Within r2SCAN meta-GGA, Ge substituting for Sb in YGa2Sb in P4/mmm (1 in 8) is found to have a density of states N(E) averaged over approximately EF ± 0.4 eV of 0.363 states/eV per atom.